Calculated properties

Hf₃SnSe₈ (space group P2/m), 2D sheet, 1 layer by HISS -> ionization energy 6.64 eV
CaMnSb₂ (space group P4/nmm) by GGA-PBEsol (remark: not the ground state) -> volume 23.5 Å³ per atom